First-principles data

- Si₅₂N₅₆H₁₆ model of Si-rich a-SiN:H with 13% hydrogen content, reaction Si-H + NH3 → Si-NH2 + H2 of one molecule with one Si-H bond, at one 1.48 Å bond picked for a low transition state, with the attacked Si bonded to 1 H and 3 N, and the leaving H to 1 Si, at the transition state: r2SCAN+rVV10 (remark: the glass is a bond-switching model; other bonds change too; a higher saddle may lie on the way) distance from the attacked Si to the leaving H 2.96 Å, distance from the attacked Si to the molecule's N 1.79 Å, distance from the molecule's N to the transferred H 1.27 Å, distance from the leaving H to the transferred H 0.95 Å